At the r2SCAN+rVV10 level, a rutile-based superlattice of TiO2 and SnO2 layered parallel to the (110) plane (2/2 cation-plane stacking, stress-free, P-1 symmetry, parent rutile axes (a ≤ b)) (remark: this method missed its lab check; undoped rutile TiO2 comes out much too soft) shows a soft-mode frequency (E ∥ a) of 234 cm-1, a wavenumber of the soft transverse optical phonon polarised along b of 234 cm-1, a soft-mode frequency ω_s in the c direction of 64 cm-1, a ratio of the soft-mode dielectric strength to the ionic permittivity along a of 0.30, a soft-mode fraction of the ionic dielectric constant along b of 0.40 and a proportion of the ionic dielectric response along c arising from the soft phonon of 0.25.
According to LDA, rutile TiO2 with 2 Ti replaced by Ga and 1 oxygen vacancy in a supercell of 8 formula units (+2% biaxially strained (110) film, most favorable arrangement found, P1 structure, a ≤ b in the ideal rutile setting) (remark: the same calculation in r2SCAN+rVV10 missed its lab check; for one orientation of the dopants; the cell is polar, so this may be a frozen ferroelectric's response; r2SCAN+rVV10 missed a lab check of how strain shifts anatase's soft mode; undoped rutile TiO2 comes out much too soft) has a soft-mode frequency (E ∥ a) of 197 cm-1, a wavenumber of the soft transverse optical phonon polarised along b of 87 cm-1, a soft-mode frequency ω_s in the c direction of 87 cm-1, a ratio of the soft-mode dielectric strength to the ionic permittivity along a of 0.17, a soft-mode fraction of the ionic dielectric constant along b of 0.10 and a proportion of the ionic dielectric response along c arising from the soft phonon of 0.21.
At the PBEsol level, rutile TiO2 with 2 Sb for Ti and 2 N for O in 8 formula units (lowest arrangement found, stress-free, space group Cm, the ideal rutile cell's axes a ≤ b) (remark: the same calculation in r2SCAN+rVV10 missed its lab check; functionals disagree on whether it's polar; the cell is polar, so this may be a frozen ferroelectric's response; undoped rutile TiO2 comes out much too soft) shows a soft-mode frequency (E ∥ a) of 44 cm-1, a wavenumber of the soft transverse optical phonon polarised along b of 44 cm-1, a soft-mode frequency ω_s in the c direction of 135 cm-1, a ratio of the soft-mode dielectric strength to the ionic permittivity along a of 0.24, a soft-mode fraction of the ionic dielectric constant along b of 0.24 and a proportion of the ionic dielectric response along c arising from the soft phonon of 0.14.
According to LDA, a perovskite CaTiO3 supercell of 8 formula units with 2 Ca replaced by Y and another 1 Ca removed (most stable configuration found, stress-free, Pm symmetry, pseudocubic setting (a ≤ b ≤ c)) (remark: the same calculation in r2SCAN+rVV10 missed its lab check; the perovskite cell's tilts and polarity may come from its cation order; the cell is polar, so this may be a frozen ferroelectric's response) has a soft-mode frequency (E ∥ a) of 104 cm-1, a wavenumber of the soft transverse optical phonon polarised along b of 126 cm-1, a soft-mode frequency ω_s in the c direction of 160 cm-1, a ratio of the soft-mode dielectric strength to the ionic permittivity along a of 0.23, a soft-mode fraction of the ionic dielectric constant along b of 0.36 and a proportion of the ionic dielectric response along c arising from the soft phonon of 0.15.
At the r2SCAN+rVV10 level, rutile TiO2 with 2 Y for Ti and 1 O vacancy in 8 formula units (lowest arrangement found, (110) film at -2% biaxial strain, space group P1, the ideal rutile cell's axes a ≤ b) (remark: this method missed its lab check; for one orientation of the dopants; the cell is polar, so this may be a frozen ferroelectric's response; r2SCAN+rVV10 missed a lab check of how strain shifts anatase's soft mode; undoped rutile TiO2 comes out much too soft) shows a soft-mode frequency (E ∥ a) of 24 cm-1, a wavenumber of the soft transverse optical phonon polarised along b of 24 cm-1, a soft-mode frequency ω_s in the c direction of 73 cm-1, a ratio of the soft-mode dielectric strength to the ionic permittivity along a of 0.20, a soft-mode fraction of the ionic dielectric constant along b of 0.10 and a proportion of the ionic dielectric response along c arising from the soft phonon of 0.13.
According to LDA, a rutile-based superlattice of TiO2 and SnO2 layered parallel to the (100) plane (alternating 1 and 3 cation layers, zero stress, space group P2, axes of the ideal rutile cell) (remark: the same calculation in r2SCAN+rVV10 missed its lab check; undoped rutile TiO2 comes out much too soft) has a soft-mode frequency (E ∥ a) of 239 cm-1, a wavenumber of the soft transverse optical phonon polarised along b of 231 cm-1, a soft-mode frequency ω_s in the c direction of 113 cm-1, a ratio of the soft-mode dielectric strength to the ionic permittivity along a of 0.65, a soft-mode fraction of the ionic dielectric constant along b of 0.39 and a proportion of the ionic dielectric response along c arising from the soft phonon of 0.11.
According to LDA, Nd/Ta co-substituted anatase TiO2 with 1 Nd and 1 Ta on the Ti sublattice per 8 f.u. (most favorable arrangement found, P1 symmetry, no external stress, a ≤ b in the ideal anatase frame) (remark: the same calculation in r2SCAN+rVV10 missed its lab check; the cell is polar, so this may be a frozen ferroelectric's response) has a soft-mode frequency (E ∥ a) of 245 cm-1, a wavenumber of the soft transverse optical phonon polarised along b of 76 cm-1, a soft-mode frequency ω_s in the c direction of 366 cm-1, a ratio of the soft-mode dielectric strength to the ionic permittivity along a of 0.11, a soft-mode fraction of the ionic dielectric constant along b of 0.47 and a proportion of the ionic dielectric response along c arising from the soft phonon of 0.21.
At the LDA level, an anatase cell of 8 TiO2 units with 6 of its titanium atoms replaced by germanium (one special quasirandom structure, stress-free, space group C2/m, axes of the ideal anatase cell ordered a ≤ b) (remark: the same calculation in r2SCAN+rVV10 missed its lab check) shows a soft-mode frequency (E ∥ a) of 309 cm-1, a wavenumber of the soft transverse optical phonon polarised along b of 308 cm-1, a soft-mode frequency ω_s in the c direction of 477 cm-1, a ratio of the soft-mode dielectric strength to the ionic permittivity along a of 0.59, a soft-mode fraction of the ionic dielectric constant along b of 0.58 and a proportion of the ionic dielectric response along c arising from the soft phonon of 0.80.
According to LDA, perovskite SrHfO3 with 2 Nb substituting for Hf and 1 Sr vacancy per 8 formula units (stress-free P1 cell, most stable ordering found, pseudocubic frame with a ≤ b ≤ c) (remark: the same calculation in r2SCAN+rVV10 missed its lab check; the cell is polar, so this may be a frozen ferroelectric's response) has a soft-mode frequency (E ∥ a) of 170 cm-1, a wavenumber of the soft transverse optical phonon polarised along b of 178 cm-1, a soft-mode frequency ω_s in the c direction of 175 cm-1, a ratio of the soft-mode dielectric strength to the ionic permittivity along a of 0.14, a soft-mode fraction of the ionic dielectric constant along b of 0.13 and a proportion of the ionic dielectric response along c arising from the soft phonon of 0.11.
At the r2SCAN+rVV10 level, rutile TiO2 with 1 Mg for Ti and 1 O vacancy in 8 formula units (lowest arrangement found, (110) film clamped to the lattice of RuO2, space group P1, the ideal rutile cell's axes a ≤ b) (remark: this method missed its lab check; for one orientation of the dopants; the cell is polar, so this may be a frozen ferroelectric's response; r2SCAN+rVV10 missed a lab check of how strain shifts anatase's soft mode; undoped rutile TiO2 comes out much too soft) shows a soft-mode frequency (E ∥ a) of 29 cm-1, a wavenumber of the soft transverse optical phonon polarised along b of 29 cm-1, a soft-mode frequency ω_s in the c direction of 29 cm-1, a ratio of the soft-mode dielectric strength to the ionic permittivity along a of 0.31, a soft-mode fraction of the ionic dielectric constant along b of 0.21 and a proportion of the ionic dielectric response along c arising from the soft phonon of 0.34.
At the LDA level, anatase TiO2 with 1 Mg for Ti and 2 Ta for Ti in 8 formula units (lowest arrangement found, stress-free, space group Cm, the ideal anatase cell's axes a ≤ b) (remark: the same calculation in r2SCAN+rVV10 missed its lab check) shows a soft-mode frequency (E ∥ a) of 97 cm-1, a wavenumber of the soft transverse optical phonon polarised along b of 129 cm-1, a soft-mode frequency ω_s in the c direction of 329 cm-1, a ratio of the soft-mode dielectric strength to the ionic permittivity along a of 0.12, a soft-mode fraction of the ionic dielectric constant along b of 0.26 and a proportion of the ionic dielectric response along c arising from the soft phonon of 0.31.
According to r2SCAN+rVV10, TiO2 (anatase) ((112) film, -1% epitaxial strain, C2/c phase, ideal anatase axes, a ≤ b) (remark: this method missed its lab check; r2SCAN+rVV10 missed a lab check of how strain shifts anatase's soft mode) has a soft-mode frequency (E ∥ a) of 240 cm-1, a wavenumber of the soft transverse optical phonon polarised along b of 240 cm-1, a soft-mode frequency ω_s in the c direction of 346 cm-1, a ratio of the soft-mode dielectric strength to the ionic permittivity along a of 0.42, a soft-mode fraction of the ionic dielectric constant along b of 0.42 and a proportion of the ionic dielectric response along c arising from the soft phonon of 0.99.
According to PBEsol, TiO2 with a rutile-type crystal structure ((101) film strained 50% of the way to the lattice of RuO2, space group P21/c, the ideal rutile cell's axes) (remark: the same calculation in r2SCAN+rVV10 missed its lab check; r2SCAN+rVV10 missed a lab check of how strain shifts anatase's soft mode; undoped rutile TiO2 comes out much too soft) has a soft-mode frequency (E ∥ a) of 76 cm-1, a wavenumber of the soft transverse optical phonon polarised along b of 111 cm-1, a soft-mode frequency ω_s in the c direction of 76 cm-1, a ratio of the soft-mode dielectric strength to the ionic permittivity along a of 0.37, a soft-mode fraction of the ionic dielectric constant along b of 0.94 and a proportion of the ionic dielectric response along c arising from the soft phonon of 0.85.
At the PBEsol level, perovskite LaLuO3 ((001) film at +1% biaxial strain, space group P21/m, pseudocubic axes a ≤ b) (remark: the same calculation in r2SCAN+rVV10 missed its lab check; r2SCAN+rVV10 missed a lab check of how strain shifts anatase's soft mode) shows a soft-mode frequency (E ∥ a) of 125 cm-1, a wavenumber of the soft transverse optical phonon polarised along b of 84 cm-1, a soft-mode frequency ω_s in the c direction of 125 cm-1, a ratio of the soft-mode dielectric strength to the ionic permittivity along a of 0.20, a soft-mode fraction of the ionic dielectric constant along b of 0.38 and a proportion of the ionic dielectric response along c arising from the soft phonon of 0.22.
According to PBEsol, anatase TiO2 co-doped with 1 Al substituting for Ti and 1 interstitial H per 8 formula units (most favorable arrangement found, P1 symmetry, no external stress, a ≤ b in the ideal anatase frame) (remark: the same calculation in r2SCAN+rVV10 missed its lab check) has a soft-mode frequency (E ∥ a) of 192 cm-1, a wavenumber of the soft transverse optical phonon polarised along b of 143 cm-1, a soft-mode frequency ω_s in the c direction of 338 cm-1, a ratio of the soft-mode dielectric strength to the ionic permittivity along a of 0.19, a soft-mode fraction of the ionic dielectric constant along b of 0.19 and a proportion of the ionic dielectric response along c arising from the soft phonon of 0.30.
According to r2SCAN+rVV10, perovskite SrTiO3 with 1 Hf for Ti in 4 formula units ((001) film clamped to the lattice of SrVO3, space group P4, pseudocubic axes a ≤ b) (remark: this method missed its lab check; for one orientation of the dopants; the cell is polar, so this may be a frozen ferroelectric's response; r2SCAN+rVV10 missed a lab check of how strain shifts anatase's soft mode; omits the quantum motion that keeps real SrTiO3 non-polar) has a soft-mode frequency (E ∥ a) of 142 cm-1, a wavenumber of the soft transverse optical phonon polarised along b of 142 cm-1, a soft-mode frequency ω_s in the c direction of 137 cm-1, a ratio of the soft-mode dielectric strength to the ionic permittivity along a of 0.14, a soft-mode fraction of the ionic dielectric constant along b of 0.14 and a proportion of the ionic dielectric response along c arising from the soft phonon of 0.21.
According to r2SCAN+rVV10, perovskite SrTiO3 with 4 Ba for Sr in 8 formula units (one quasi-random cell, (001) film at +1% biaxial strain, space group Ama2, pseudocubic axes a ≤ b) (remark: this method missed its lab check; for one orientation of the dopants; the cell is polar, so this may be a frozen ferroelectric's response; r2SCAN+rVV10 missed a lab check of how strain shifts anatase's soft mode; omits the quantum motion that keeps real SrTiO3 non-polar) has a soft-mode frequency (E ∥ a) of 151 cm-1, a wavenumber of the soft transverse optical phonon polarised along b of 151 cm-1, a soft-mode frequency ω_s in the c direction of 88 cm-1, a ratio of the soft-mode dielectric strength to the ionic permittivity along a of 0.16, a soft-mode fraction of the ionic dielectric constant along b of 0.16 and a proportion of the ionic dielectric response along c arising from the soft phonon of 0.84.
At the LDA level, rutile TiO2 with 2 Al for Ti and 1 O vacancy in 8 formula units (lowest arrangement found, (110) film clamped to the lattice of IrO2, space group Cm, the ideal rutile cell's axes a ≤ b) (remark: the same calculation in r2SCAN+rVV10 missed its lab check; the cell is polar, so this may be a frozen ferroelectric's response; r2SCAN+rVV10 missed a lab check of how strain shifts anatase's soft mode; undoped rutile TiO2 comes out much too soft) shows a soft-mode frequency (E ∥ a) of 49 cm-1, a wavenumber of the soft transverse optical phonon polarised along b of 49 cm-1, a soft-mode frequency ω_s in the c direction of 181 cm-1, a ratio of the soft-mode dielectric strength to the ionic permittivity along a of 0.11, a soft-mode fraction of the ionic dielectric constant along b of 0.11 and a proportion of the ionic dielectric response along c arising from the soft phonon of 0.40.
According to PBEsol, Hf-alloyed CaTiO3 perovskite with 5 Hf on the Ti sublattice per 8 formula units (P1, one SQS, σ_ij = 0, pseudocubic frame with a ≤ b ≤ c) (remark: the same calculation in r2SCAN+rVV10 missed its lab check; the cell is polar, so this may be a frozen ferroelectric's response) has a soft-mode frequency (E ∥ a) of 185 cm-1, a wavenumber of the soft transverse optical phonon polarised along b of 92 cm-1, a soft-mode frequency ω_s in the c direction of 120 cm-1, a ratio of the soft-mode dielectric strength to the ionic permittivity along a of 0.22, a soft-mode fraction of the ionic dielectric constant along b of 0.11 and a proportion of the ionic dielectric response along c arising from the soft phonon of 0.09.
At the PBEsol level, a coherent, periodic multilayer of rock-salt-type MgO and BeO with layers parallel to (111) (layers 3 and 1 cation planes thick, unstressed C2/m cell, pseudo-cubic axes ordered a ≤ b ≤ c) (remark: the same calculation in r2SCAN+rVV10 missed its lab check; the rock-salt cell is probably only metastable) shows a soft-mode frequency (E ∥ a) of 383 cm-1, a wavenumber of the soft transverse optical phonon polarised along b of 167 cm-1, a soft-mode frequency ω_s in the c direction of 167 cm-1, a ratio of the soft-mode dielectric strength to the ionic permittivity along a of 0.12, a soft-mode fraction of the ionic dielectric constant along b of 0.10 and a proportion of the ionic dielectric response along c arising from the soft phonon of 0.10.
According to LDA, rutile TiO2 ((110) film strained 50% of the way to the lattice of IrO2, space group Cmm2, the ideal rutile cell's axes a ≤ b) (remark: the same calculation in r2SCAN+rVV10 missed its lab check; the cell is polar, so this may be a frozen ferroelectric's response; r2SCAN+rVV10 missed a lab check of how strain shifts anatase's soft mode; undoped rutile TiO2 comes out much too soft) has a soft-mode frequency (E ∥ a) of 139 cm-1, a wavenumber of the soft transverse optical phonon polarised along b of 139 cm-1, a soft-mode frequency ω_s in the c direction of 147 cm-1, a ratio of the soft-mode dielectric strength to the ionic permittivity along a of 0.51, a soft-mode fraction of the ionic dielectric constant along b of 0.51 and a proportion of the ionic dielectric response along c arising from the soft phonon of 0.98.
At the LDA level, a perovskite BaTiO3 supercell of 8 formula units with 1 Ti replaced by Ga and another 1 by Nb (lowest-energy configuration found, zero stress, space group Cm, pseudocubic axes with a ≤ b ≤ c) (remark: the same calculation in r2SCAN+rVV10 missed its lab check; the cell is polar, so this may be a frozen ferroelectric's response) shows a soft-mode frequency (E ∥ a) of 118 cm-1, a wavenumber of the soft transverse optical phonon polarised along b of 118 cm-1, a soft-mode frequency ω_s in the c direction of 151 cm-1, a ratio of the soft-mode dielectric strength to the ionic permittivity along a of 0.27, a soft-mode fraction of the ionic dielectric constant along b of 0.27 and a proportion of the ionic dielectric response along c arising from the soft phonon of 0.15.
At the LDA level, a rutile TiO2 supercell (8 formula units) with 1 Al and 1 V substituting for Ti atoms (lowest-energy arrangement identified, zero stress, space group P1, ideal rutile cell setting with a ≤ b) (remark: the same calculation in r2SCAN+rVV10 missed its lab check; the cell is polar, so this may be a frozen ferroelectric's response; undoped rutile TiO2 comes out much too soft) shows a soft-mode frequency (E ∥ a) of 84 cm-1, a wavenumber of the soft transverse optical phonon polarised along b of 84 cm-1, a soft-mode frequency ω_s in the c direction of 151 cm-1, a ratio of the soft-mode dielectric strength to the ionic permittivity along a of 0.12, a soft-mode fraction of the ionic dielectric constant along b of 0.19 and a proportion of the ionic dielectric response along c arising from the soft phonon of 0.10.
According to LDA, rs-MgO ((111) film clamped to the lattice of NbN, space group R-3m, pseudocubic axes a ≤ b ≤ c) (remark: the same calculation in r2SCAN+rVV10 missed its lab check; r2SCAN+rVV10 missed a lab check of how strain shifts anatase's soft mode) has a soft-mode frequency (E ∥ a) of 338 cm-1, a wavenumber of the soft transverse optical phonon polarised along b of 338 cm-1, a soft-mode frequency ω_s in the c direction of 338 cm-1, a ratio of the soft-mode dielectric strength to the ionic permittivity along a of 0.32, a soft-mode fraction of the ionic dielectric constant along b of 0.32 and a proportion of the ionic dielectric response along c arising from the soft phonon of 0.32.